crystal & theory & remark & activation energy for migration of the F–vacancy pair on Rh sites along [1-10] [eV] & activation energy for migration of the F–vacancy pair on Rh sites along [11-4] [eV] & diffusion barrier of interstitial F along [1-10] [eV] & diffusion barrier of interstitial F along [11-4] [eV] \\
\hline
F transport along the Σ9 (221) symmetric [1-10]-tilt grain boundary in face-centered cubic Rh & DFT-PBEsol & the same calculation in r2SCAN missed its lab check & 0.92 & 1.19 & 0.09 & 2.50 \\